DFT results

With HSEsol, we obtain for the magnesium indium oxide Mg$_9$In$_2$O$_{12}$ (C2/m) a volume per atom of 10 Å^3/atom.
With r²SCAN, we obtain for the sodium tantalum nitride NaTa$_2$N$_3$ (P6$_3$/mmc) a volume per atom of 11 Å^3/atom.
With r2SCAN+rVV10, we obtain for the tin telluride Sn$_3$Te$_4$ (R$\bar{3}$m) a shear modulus of 10 GPa and a Young's modulus (Y) of 27 GPa.
Calculations on Si2AsH4 (Fddd) with DD-RSH-CAM with spin-orbit coupling yield a theoretical E$_g$ of 7.2 eV.
Calculations on Ba$_{35}$GeO$_{36}$ (P3m1) with r²SCAN yield a volume per atom of 21 Å^3/atom.
With r²SCAN, we obtain for the (100) face of CaPd$_4$Al intermetallic (P4/mmm) a surface formation energy of 1.4 J m⁻².
With HSE06 with spin-orbit coupling where it matters, at 300 K, we obtain for the calcium gallium oxide CaGa$_4$O$_7$ (C2/c) a m*$_{DOS}$,e (HSE06) of 0.38 m_e.
Calculations on CaBi$_4$Si$_3$O$_{13}$ (P6$_3$) with HSE yield a theoretical E$_g$ of 4.7 eV.